PBEsol predicts that Sn₂Pb₂SSe₂Te in Pmmm has a computed band gap of 0.0 eV.